Simulation summary

Calculations on the orthorhombic Sc2ZrN3(101) surface (Immm) with RPA, on RPBE's structures yield a CO adsorption energy (RPA) of -1.10 eV.
With r2SCAN+U, we obtain for monoclinic Cu16FeIn7O32 (C2) a largest local moment of 4.04 μB, a μ_0M_s of 0.00 T and an energy of the lowest non-ferromagnetic order relative to the ferromagnetic state of -21 meV per magnetic atom.
With RPA, on RPBE's structures, we obtain for the (100) surface plane of lautite (CuAsS) (sites: 1) an OOH adsorption energy (RPA) of 4.33 eV.
With r2SCAN, we obtain for the orthorhombic YScAl(021) surface (Cmcm) a work function Φ of 2.9 eV.
When NaCrS2 (R-3m) is measured, the ordered moment is 2.48 μB (for Cr, powder neutron diffraction). Calculations on O3-type sodium chromium disulfide with r2SCAN+rVV10 (remark: the magnetic order is undecided) yield a largest local moment of 2.81 μB, a μ_0M_s of 0.50 T and an energy of the lowest non-ferromagnetic order relative to the ferromagnetic state of 0.0 meV per magnetic atom.
With r2SCAN, we obtain for Y3W(PO4)4 (P1) a heat of formation of -2.9 eV per atom.
Calculations on the orthorhombic Mg2ZrO4(111) surface (Pbam) with G₀W₀@r2SCAN, with the vacuum from r2SCAN yield a G₀W₀ ionisation potential (IP) of 7.65 eV and an EA (G0W0) of 1.09 eV.
With r2SCAN, we obtain for Rh3BSb (P-1) a mean atomic volume of 14 Å3/atom.